Calculated properties

compound  symmetry  system  theory  remark  result
Pt2In3  P-3m1, No. 164  point defect Tl_In (11-fold site), 1 in 18  optB88-vdW  -  average DOS within approximately ±0.4 eV of the Fermi level 0.281 states/eV per atom
Sc3PdAg3O8  C2/m, No. 12  neutral point defect Sc_Ag (site 2 of 2), 30-atom cell  HSE06  doubtful  calculated largest energy gap near the Fermi level 0.636 eV
Mg2Pb5S7  C2/m  -  HSE12s  -  calculated largest energy gap near the Fermi level 0.480 eV; calculated energy separation between the highest filled and lowest empty states 0.480 eV
La2Ni2Ga  C2/c, No. 15  (100) slab, 13.6 Å film  r²SCAN+rVV10  -  average DOS within approximately ±0.2 eV of the Fermi level 0.642 states/eV per atom